Computed values

Zn2VO4 (space group Imma) by r²SCAN+U => formation energy -2.0 eV/atom
HgTaSe2 (space group P-6m2, no. 187) by r²SCAN+rVV10 => formation energy -0.7 eV/atom
Mg6SeS5 (space group C2/m, no. 12) by r2SCAN meta-GGA => formation energy -1.6 eV/atom
WSi4As2P4 (space group P-6m2) by rev-vdW-DF2 => formation energy -0.2 eV/atom
Zr5O2N (space group C2/c, no. 15) by r2SCAN meta-GGA => formation energy -1.9 eV/atom
Hf4Sb3Te5 (space group Pmm2, no. 25) by r2SCAN meta-GGA => formation energy -0.8 eV/atom
BaCuAuO4 (space group C2/m, no. 12) by HSE06+D3 => formation energy -1.1 eV/atom
V2CoB3 (space group Cmcm, no. 63) by r2SCAN meta-GGA => formation energy -0.6 eV/atom
ordered Mg0.5Zn0.5O (space group P3m1, no. 156) by HSE06 hybrid DFT => formation energy -2.1 eV/atom
BaPt3Ge2 (space group P6/mmm) by r2SCAN meta-GGA => formation energy -0.7 eV/atom
Pd2RhSe4 (space group R-3m, no. 166) by rev-vdW-DF2 => formation energy -0.3 eV/atom
ordered Ga0.5Al0.5Sb (space group P-4m2, no. 115) by r2SCAN meta-GGA => formation energy -0.2 eV/atom